Simulation summary

Ru (0001), bare, reaction [C2H3O2]* + TiCl4 → Cl* + [C2H3O2]TiCl3* at a full inhibitor layer of acetic acid (bound by AcOH → C2H3O2* + ½ H2; 7.6 per nm²), less one molecule per cell,, 1.57 nm² cell, gas at 10 Pa
functional: transition-state theory on rev-vdW-DF2//r2SCAN+rVV10
remark: not checked against measurements; from a constrained structure, not a true saddle; the product can fall back, so it assumes a further step that takes 1 s; with estimated vibrations
log10(r_net / s⁻¹) per site at 150 °C, competing reactions neglected: 0.1
log10(r_net / s⁻¹) per site at 250 °C, competing reactions neglected: -0.5
log10(r_net / s⁻¹) per site at 350 °C, competing reactions neglected: -2.3

(001) surface of hydroxylated monoclinic HfO2, 7.6 bridging OH groups per nm², following adsorption of 0.9 HF per nm², 1.05 nm² cell
functional: r2SCAN+rVV10
E_VBM − E_vac of the slab: -6.70 eV
LUMO energy of the slab with respect to the vacuum level: -2.03 eV

AlHCl adsorbate on Al-terminated γ-TiAl (110)
functional: rev-vdW-DF2
remark: some starts fell apart, so it may be short-lived
q_Bader(ads): -0.79 e
change in work function due to adsorption of one adsorbate per 1.37 nm²: 0.41 eV
upper end of the adsorbate's harmonic vibrational spectrum: 1320 cm^-1

C on Cl's site in free-standing monolayer ZrNCl (β)
functional: rev-vdW-DF2
remark: such values missed their lab check
(2+/+) level relative to the valence band maximum: -0.01 eV
(2+/+) level's depth below the conduction band minimum: 1.92 eV
ε(+2/+1) vs. vacuum: -6.88 eV
(+/0) level relative to the valence band maximum: 1.35 eV
(+/0) level's depth below the conduction band minimum: 0.56 eV
ε(+1/0) vs. vacuum: -5.53 eV

rutile TiO2 with 1 Hf for Ti in 8 formula units, (110) film clamped to the lattice of SnO2, space group Cm, the ideal rutile cell's axes a ≤ b
functional: r2SCAN+rVV10
remark: this method missed its lab check; functionals give different space groups; for one orientation of the dopants; the cell is polar, so this may be a frozen ferroelectric's response; r2SCAN+rVV10 missed a lab check of how strain shifts anatase's soft mode; undoped rutile TiO2 comes out much too soft
soft-mode frequency along the a axis: 41 cm^-1
soft-mode wavenumber along b: 41 cm^-1
soft TO mode frequency for E ∥ c: 96 cm^-1
soft-mode dielectric strength normalised to the sum over all polar phonons (E ∥ a): 0.26
Δε_soft/ε_ion along b: 0.26
ratio of the soft-mode dielectric strength to the ionic permittivity along c: 0.27

diamond cubic Si, substitutional Mg (Mg_Si), charge -1, spin 1/2, about C3v symmetry, nucleus: Si with 4 Si at 2.35 to 2.36 Å, 3.65 Å from the atom with the most spin, mean of 3 alike
functional: hybrid DFT (HSE06)
remark: the isotropic part lacks core polarization
weakest principal silicon-29 hyperfine coupling: -16.0 MHz
²⁹Si principal hyperfine coupling constant (intermediate in magnitude): -16.8 MHz
largest-magnitude principal value of the ²⁹Si hyperfine tensor: -31.2 MHz

beta-Ga2O3 (space group C2/m), B on Ga's site, tetrahedral Ga site, neutral, B relaxed off the site, 1e20 defects/cm³, 300 K, relaxation-time approximation
functional: PBEsol (partly with r2SCAN force constants) + T-matrix and Boltzmann transport
remark: the same calculation in r2SCAN missed its lab check
frequency below which phonons contribute 50% of κL: 2.0 THz
MFP below which phonons contribute 50% of the lattice thermal conductivity: 71 nm

isolated neutral Ca–Xe atom pair, lowest electronic state found, spin-unrestricted
functional: scalar-relativistic Hartree-Fock
remark: unlike r2SCAN's
N↑ − N↓ at 1.3 Å separation: 2

wurtzite GaN (space group No. 186), Ag at an interstitial site (Ag_i), net spin 1 μB at charge +2 and 0 μB at charge +1
functional: HISS
remark: this method missed its lab check
(2+/+) level relative to the valence band maximum: 0.58 eV
(2+/+) level's depth below the conduction band minimum: 3.48 eV

W_n cluster (n = 3) adsorbed on a 1T-phase HfS2 monolayer, unreacted with the surface
functional: DFT-PBEsol
remark: the same calculation in r2SCAN+rVV10 missed its lab check; rests on an intact structure that is metastable against reacting with the surface
energy of the heaped or upright form less the flat-lying form: -0.34 eV

amorphous indium gallium zinc oxide with an atomic ratio of In:Ga:Zn = 1:3:2, In atom (bonded to 5 O; 3.91 Å from the defect) at an O vacancy (charge 0; the missing O was bonded to 2 In, 1 Ga and 1 Zn; nearest metals In at 1.4 Å, Ga at 1.6 Å, In at 2.5 Å, Zn at 2.6 Å and Ga at 3.7 Å)
functional: DFT (r2SCAN)
remark: not checked against measurements; a learned potential made the glass; with the core hole its sign may differ
initial-state In 1s binding energy relative to the average for indium in the defect-free film: 0.01 eV
initial-state contribution to the In 1s binding energy shift, referenced to the same atom with no defect present: -0.07 eV

TS2 for cleavage of the Si–N bond of Si(NHSiH3)2F–NHSiH3 (silicon nitride cluster model) by aqueous H2SO4, 3 further explicit waters, etchant at 1 mol/L, its parts already together, associative path; at this point: Si-N breaks
functional: B3LYP-D4/C-PCM
Si–N distance to the leaving group: 2.918 Å
unsigned wavenumber of the imaginary mode: 38 cm^-1

the reaction Al(CH3)2F* → Al(CH3)2* + F* on Al-terminated Al3Ta(110)
functional: optB88-vdW//rev-vdW-DF2
remark: this method puts whole depositions too far uphill
reaction energy at infinite separation of the adsorbed species: 0.63 eV

a-SiO2 (4.1 OH/nm²), reaction O-H* + MoCl5 → O-MoCl4* + HCl at a full inhibitor layer of 2,2,6,6-tetramethyl-3,5-heptanedione (enol) (bound by Hthd + OH* → C11H19O2* + H2O; 1.4 per nm²), less one molecule per cell,, 1.45 nm² cell
functional: HSE06-D3(BJ)//r2SCAN+rVV10
remark: not checked against measurements; from a constrained structure, not a true saddle; one patch of a glass that a learned potential made; the products lie above the transition state; the slab has a lower form
transition-state energy relative to the separated reactants: -0.74 eV
shift of the transition-state energy by the inhibitor, inhibited less uninhibited surface, each at its best site: -0.24 eV

the gas-phase dissociation NiHCl → NiH + Cl
functional: B2GP-PLYP-D3(BJ)//ωB97X-D3(BJ)
remark: not checked against measurements; spin-contaminated
bond dissociation energy at 0 K: 3.77 eV

superlattice of alternating rutile TiO2 and SnO2 layers in the (001) orientation, 7 and 1 cation planes in turn, stress-free, space group Pmna
functional: HSE06 on r2SCAN+rVV10 geometries
remark: not checked against measurements
theoretical E_gap: 3.5 eV